Calculated properties

At the r2SCAN meta-GGA level, bismuth solute at the Σ9 (114)[11̄0] coincidence-site-lattice symmetric tilt boundary in bcc molybdenum (preferred segregation site, areal solute density 1/0.84 nm⁻²) shows a r_min(Bi–Mo) measured from the solute of 2.80 angstrom, a Bader charge on the Bi solute atom of -0.15 e and a Voronoi cell volume of the Bi solute of 20.7 Å3.